DFT results

revPBE gives a (1 1 0) slab of zincblende boron phosphide in F-43m (4.8 Å thick) an E_surf of 1.9 J/m^2.
r²SCAN gives a (0 1 0) slab of ScGdSi2 in Amm2 (12.5 Å thick) (remark: doubtful: it includes the strain energy of another functional's geometry) an E_surf of 1.6 J/m^2.
SevenNet-0+D3(BJ) (machine-learned potential) predicts that a (11-20) slab of Al2AsP in P3m1 (5.9 Å thick) has an E_surf of 0.9 J/m^2.
LDA predicts that a (11-20) slab of AlTlSSe in R3m (5.5 Å thick) has an E_surf of 0.4 J/m^2.
PET-OMat-S (machine-learned potential) gives a (1 1 0) slab of Al2AgCo in P4/mmm (4.0 Å thick) an E_surf of 1.4 J/m^2.
GGA-PBE gives a (0 0 1) slab of InBi (indium bismuthide) in P4/nmm (20.1 Å thick) an E_surf of 0.2 J/m^2.
GGA-PBE predicts that a (1 0 1) slab of YOCl (yttrium oxychloride) in P4/nmm (13.2 Å thick) (remark: doubtful: it includes the strain energy of another functional's geometry) has an E_surf of 0.6 J/m^2.
PET-OMAD-S (machine-learned potential) gives the (11-20) surface of CdZnS2 in R3m (5.9 Å film) an E_surf of 0.4 J/m^2.